DFT results

r²SCAN+rVV10 predicts that the reaction [C4H7O]* + Hf(NMe2)4 → NMe2* + [C4H7O]Hf(NMe2)3* (Hf(NMe2)4 = tetrakis(dimethylamido)hafnium) at a full inhibitor layer of butanal (bound by butanal → C4H7O* + ½ H2; 5.6 per nm²), less one molecule per cell, on pristine (100) surface of TiN (1.78 nm² cell) (remark: an unconfirmed saddle) has a QTAIM charge of the reacting Ti atom at the transition state of 1.90 e, a QTAIM charge of the reacting O atom at the transition state of -1.24 e, a QTAIM charge of the reacting Hf atom at the transition state of 2.41 e and a QTAIM charge of the reacting N atom at the transition state of -1.23 e.